Compound, Space group, Case, Method, Remark, Result
Al4P2AsSb, I-4, -, PET-OMAD-S (machine-learned potential), -, E_f -0.40 eV per atom
TiV2CN2, Cm, -, PBEsol+DMFT, -, calculated VBM–CBM gap 0.00 eV
Pb5ZnSe6, C2/m, on the lattice of Pb5CdSe6, hybrid DFT (HSE06), -, average nearest-neighbor distance 2.862 angstrom; mean bond length between the Zn site and its 6 nearest neighbours 2.798 angstrom
Zn5S2Te3, Imm2, -, DFT (r2SCAN), -, conduction-band effective mass 0.14 m_e
KTaO3, R-3, -, DFT (r2SCAN), -, frequency of the lowest Γ-point optical mode (negative values denote imaginary frequencies) 96.98 cm^-1
Cd7S4Te3, Imm2, -, SOGGA, -, hole effective mass (harmonic mean over directions) 0.179 m_e
Zr2CuAl2, P4/mbm, -, DFT-PBEsol, -, frequency of the lowest Γ-point optical mode (negative values denote imaginary frequencies) 49.24 cm^-1
VIrMn, P6_3/mmc, -, mBEEF, -, V/N 12.2 A^3/atom
Sc3Zn4Si2, P-62m, -, r2SCAN+SOC, -, E_f -0.61 eV per atom
Cd2Mg2S3Se, Pmm2, -, LMBJ, -, calculated VBM–CBM gap 3.09 eV
Y6SbO12, R-3, -, DFT (LDA), -, average DOS within approximately ±0.4 eV of the Fermi level 0.513 states/eV per atom
Sr2Ir2ZnCd3, Pm, -, DFT (r2SCAN), -, mean Zn–neighbor distance (6 nearest neighbors) 2.693 angstrom; mean Cd–neighbor distance (6 nearest neighbors) 2.831 angstrom
Ni2CuIn, P4/mmm, -, DFT (LDA), -, average DOS within approximately ±0.2 eV of the Fermi level 0.340 states/eV per atom; mean Fermi velocity ⟨vF⟩ 4.443 10⁵ m/s
MnSiO3, R-3, "+1.6% biaxial strain in the (0001) plane, other dimensions held", HISS, -, frequency of the lowest Γ-point optical mode (negative values denote imaginary frequencies) 171.0 cm^-1
CsInBr2, C2/c, -, DFT (LDA), doubtful: it relaxed to a cell whose proportions differ from the given one's by over 8%, V/N 35.9 A^3/atom
Ba2MgCdGa6, C222, -, WC, doubtful: it includes the strain energy of another functional's geometry, mixing energy relative to BaMgGa3 and BaCdGa3 in the I-4m2 structure 1.790 meV per atom